Computed values

Rb2S2TeTi [Cmcm, #63]; r2SCAN+rVV10; G: 15 GPa; E: 38 GPa
CsSmCdS3 (cesium samarium cadmium sulfide) [Cmcm, #63]; Boltzmann equation in r2SCAN; off-diagonal fraction κ_OD/κ_L at room temperature (BTE, r2SCAN): 8.31 %; lattice thermal conductivity anisotropy ratio κ_max/κ_min at room temperature (BTE, r2SCAN): 4.11; lattice thermal conductivity along the least conductive direction at room temperature (BTE, r2SCAN): 0.46 W/(m·K); r2SCAN Boltzmann-equation mean phonon linewidth relative to frequency at room temperature: 3.39 %; directionally averaged lattice contribution to the thermal conductivity at room temperature (DFT, r2SCAN): 1.2 W/(m·K)
Rh7B3 (rhodium boride) [P6_3mc, #186]; phonons alone in r2SCAN, at 300 K; electron λ_mfp (300 K, r2SCAN, any SOC correction applied): 1.4 nm; ρ_ph(300 K) from r2SCAN with any SOC correction: 109.49 micro-ohm cm
Al3NO3 [R-3m, #166]; HSE06; HSE06 BTE lattice thermal conductivity κ_L in the best-conducting direction at room temperature: 44.33 W/(m·K)
orthorhombic barium metasilicate; AMSET (on r2SCAN's bands); μ_e in the photodiode: 14.9 cm²/Vs; hole mobility in the photodiode: 0.4 cm²/Vs
Lu-Ni-Ga compound Lu3NiGa5 [P-62m, #189], (10-10)-oriented surface, spin-restricted; r2SCAN; surface energy γ: 1.4 J m⁻²
Tb-Ni-Ir compound TbNi2Ir3 [P6/mmm, #191], (11-22)-oriented surface, spin-restricted; r2SCAN; work function Φ: 4.5 eV
CdInSbTe [R3m, #160]; HSE06; κ_ph(300 K) along a from HSE06 Boltzmann transport calculations: 6.72 W/(m·K); lattice thermal conductivity along the b axis at room temperature from the Boltzmann transport equation with HSE06: 6.72 W/(m·K); c-axis κ_l at room temperature obtained by solving the BTE at the HSE06 level: 6.19 W/(m·K); thermal-conductivity-weighted median phonon mean free path at room temperature from HSE06 BTE calculations: 138.6 nm; Tr(κ_L)/3 of the isotope-pure crystal at room temperature from the phonon Boltzmann equation with HSE06: 6.61 W/(m·K); four-phonon scattering fraction for heat-carrying phonons at room temperature (BTE, HSE06): 18.6 %
Ge2P4Sr3 [P2_1/c, #14], temperature: 300; PBEsol; largest eigenvalue of the κ_l tensor at room temperature (Peierls–Boltzmann equation, DFT-PBEsol): 4.34 W/(m·K); PBEsol-BTE mean phonon thermal conductivity at room temperature neglecting phonon-isotope scattering: 3.84 W/(m·K); proportion of heat-carrying phonon scattering caused by 4-phonon interactions at room temperature (Peierls-Boltzmann equation, DFT-PBEsol): 4.6 %; MFP above which phonons contribute half of κ_L at room temperature from the Boltzmann transport equation with PBEsol: 56.7 nm; a-axis lattice thermal conductivity at room temperature (BTE, PBEsol): 3.76 W/(m·K); PBEsol phonon thermal conductivity in the b direction at room temperature from Boltzmann transport theory: 3.40 W/(m·K)
chalcopyrite CuInS2 [I-42d]; r2SCAN; electronic contribution to the dielectric constant from r2SCAN: 9.18; vs experimental value: electronic permittivity 6.3 (chalcopyrite, from refractive index squared)
Mo-Pd compound MoPd7 [C2/m, #12]; r2SCAN; K_0: 204 GPa
BiScSe2 (bismuth scandium selenide) [R-3m, #166]; Meep, on r2SCAN+rVV10; extinction ratio of the wire grid at 248 nm: 23.9 dB; transmission of the wire grid at 248 nm: 44 %